DFT results

Task: estimate the HSE06 result for the point defect Vac_In⁰ in hexagonal Ti5In (space group P-62m, hexagonal) (36 atoms per supercell).
Answer: electronic DOS in a window of about ±0.4 eV centered on the Fermi energy 0.636 states/eV per atom

Q: What does OFR2 give for tetragonal AuCu4(110) (space group I4/mmm, tetragonal) (d_slab = 5.8 Å)?
A: The electronic DOS in a window of about ±0.2 eV centered on the Fermi energy is 0.343 states/eV per atom.

Task: estimate the r2SCAN result for the point defect Se_O (site 1 of 5) in orthorhombic BaMgTe2O7 (space group Ama2, orthorhombic) (site fraction 1/28) (remark: doubtful: the cell isn't fully relaxed).
Answer: ΔE_sub 3.03 eV

Q: What does HSE06 give for tetragonal Ti4Nb4Ir(110) (space group I4/mmm, tetragonal) (d_slab = 13.6 Å) (remark: doubtful: it includes the strain energy of another functional's geometry)?
A: The γ_surf is 2.27 J m-2.